Task: estimate the HSE06@PBE result for ordered Sn0.25Si0.75C (No. 215) (uniaxially strained by -1.6% along [111]).
Answer: calculated energy gap 2.41 eV

Q: What does GW (G₀W₀@LDA) give for rock salt BaS (at 0.5 gigapascals)?
A: The calculated energy gap is 3.61 eV.
As measured, BaS (Fm-3m) at ambient pressure has a band gap of 3.78 eV.

Q: What does PBEsol give for ordered Sc0.25Ga0.5Al0.25N (No. 6) (remark: doubtful)?
A: The harmonic average of the effective mass of holes over crystal directions is 0.589 mₑ.

Task: estimate the MACE-MPA-0 (machine-learned potential) result for Ni6MgAlC2 (P4/mmm).
Answer: heat of formation -0.20 eV atom⁻¹

Task: estimate the PBEsol+D3(BJ) result for SiO2 (No. 182) (at 4 gigapascals).
Answer: minimum optical phonon frequency ω_min at the Γ point (imaginary modes negative) -94.82 cm⁻¹

Q: What does PBEsol+D3(BJ) give for CuSb2GaSe5 (P3m1)?
A: The density of states within about 0.2 eV of the Fermi energy is 0.203 states/eV per atom.

Q: What does vdW-DF-cx give for SnGe6Pb (No. 156) (ε_biax = +0.75% in the (0001) plane)?
A: The density of states within about 0.2 eV of the Fermi energy is 0.090 states/eV per atom.

Task: estimate the PBE result for La2ScLuO6 (Pm) (remark: doubtful).
Answer: harmonic average of the effective mass of holes over crystal directions 2.342 mₑ